At the r2SCAN level, Pt_Ni in cubic NiPd₇ [Fm-3m, No. 225] (sublattice concentration 1/4) shows a density of electronic states g(E) within roughly 0.4 eV on either side of the Fermi level of 1.253 states/eV per atom, a spin polarisation in the vicinity of the Fermi level of -45.54 % and a highest spin magnetic moment among all atomic sites of 1.103 μB. According to LDA, hexagonal Ga₂CoTi₆ [P-62m, No. 189] has a density of electronic states g(E) within roughly 0.4 eV on either side of the Fermi level of 1.240 states/eV per atom. At the PBEsol level, neutral V_Mg (12-fold site) in monoclinic Cu₄Mg₈Ca [C2/m, No. 12] (26-site supercell) shows a density of electronic states g(E) within roughly 0.4 eV on either side of the Fermi level of 0.430 states/eV per atom. According to PBEsol, a neutral Se vacancy (site 4 of 5) in Ti3Se5 [P-1] (32-atom cell) has a density of electronic states g(E) within roughly 0.4 eV on either side of the Fermi level of 0.694 states/eV per atom. At the PBEsol level, Sb_Si (next to 1 Al and 6 Mn) in triclinic Al₂Mn₃Si₃ [P-1, No. 2] (sublattice concentration 1/12) shows a density of electronic states g(E) within roughly 0.4 eV on either side of the Fermi level of 0.597 states/eV per atom, a spin polarisation in the vicinity of the Fermi level of -45.64 %, a net spin magnetization integrated over the cell of 10.11 μB and a highest spin magnetic moment among all atomic sites of 1.086 μB. According to HSE06, rhombohedral FeLa [R-3m, No. 166] has a density of electronic states g(E) within roughly 0.4 eV on either side of the Fermi level of 0.806 states/eV per atom, a spin polarisation in the vicinity of the Fermi level of -18.32 % and a highest spin magnetic moment among all atomic sites of 2.818 μB. At the LDA level, rock-salt NbC [Fm-3m] shows a density of electronic states g(E) within roughly 0.4 eV on either side of the Fermi level of 0.386 states/eV per atom. At the PBEsol level, neutral V_Pt in hexagonal Pt₃Ti₂Zr₃ [P6₃/mcm, No. 193] (32-site supercell) shows a density of electronic states g(E) within roughly 0.4 eV on either side of the Fermi level of 1.121 states/eV per atom.